formula	space group	case	theory	remark	result	lab value
CaMg₃Zn	No. 11	-	OFR2	-	near-Fermi-level density of states (DOS, window half-width ≈ 0.2 eV) 0.507 states/eV per atom	-
Ti₅Ru₃	-	(110) slab, ~9 Å thick, outermost Ru replaced by Ni	SOGGA	-	near-Fermi-level density of states (DOS, window half-width ≈ 0.2 eV) 0.967 states/eV per atom	-
Hf₃SnS₈	No. 10	free-standing 2D crystal, 1 ML	rev-vdW-DF2	-	electron affinity 5.76 eV	-
VWMoRu	F-43m	(110) surface, 8.7 Å film	DFT (PBEsol)	-	surface energy per unit area 3.02 J/m²	-
TaCrN	P31m	O substituting for N (site 2 of 2), 1 in 9	DFT (r2SCAN)	-	lattice parameter along the a axis 5.092 Å; unit-cell edge length c 4.597 Å; average distance from the impurity site to the 6 nearest atoms 2.124 Å; change in average atomic volume 0.143 %	-
Ti₃AuH₃	No. 223	substitutional Sb on the Au site (Sb_Au), site fraction 1/4	DFT (r2SCAN)	-	near-Fermi-level density of states (DOS, window half-width ≈ 0.4 eV) 0.497 states/eV per atom	-
Co2Cu2In2BiSb	Pm	-	PET-OMat-S (machine-learned potential)	-	cell volume per atom 17.7 Å³/atom	-
GaAl₆As₇	No. 119	neutral As monovacancy (V_As) (site 1 of 4), 28-atom simulation cell, with respect to the elemental phases	DFT (PBEsol)	-	formation enthalpy 3.14 eV	-
Mn2FeNi	I-4m2	(100) surface, 5.2 Å film	MEAM (force field)	-	surface energy per unit area 1.91 J/m²	-
trigonal GST-147	-	substitutional Mn on the Ge site (Mn_Ge), site fraction 1/4	hybrid DFT (HSE06)	-	theoretical max. energy gap near EF 0.592 eV; theoretical energy gap between occupied and unoccupied states 0.592 eV; total spin moment per cell 5 Bohr magnetons; maximum site-projected spin moment 4.456 Bohr magnetons	GeSb4Te7 (amorphous): optical gap 0.5 eV (film, optical transmission)
Pt3PdNi4	P4mm	-	EAM (force field)	-	bulk elastic modulus 201 GPa	-
Rh₄CuAl₃	No. 47	-	hybrid DFT (HSE06)	-	near-Fermi-level density of states (DOS, window half-width ≈ 0.4 eV) 0.290 states/eV per atom	-
Sn₃PbF₁₂	No. 123	-	DFT (PBEsol)	doubtful: the cell's symmetry or starting geometry may have kept it from a lower structure	electron band mass 0.50 m0	-
TiMoSiC₃	No. 156	neutral antisite Mo on the Ti sublattice (Mo_Ti) (site 1 of 2), 48-site supercell	DFT (r2SCAN)	-	near-Fermi-level density of states (DOS, window half-width ≈ 0.4 eV) 0.337 states/eV per atom	-
V₄Mo₃Co	No. 123	substitutional Hf on the Mo site (Hf_Mo) (8-fold site), site fraction 1/12	PET-OMat-S (machine-learned potential)	-	substitutional energy 0.84 eV	-
W₄Mo₅	No. 139	substitutional vanadium on the W site, x_V = 8.33%	hybrid DFT (HSE06)	-	near-Fermi-level density of states (DOS, window half-width ≈ 0.4 eV) 0.442 states/eV per atom	-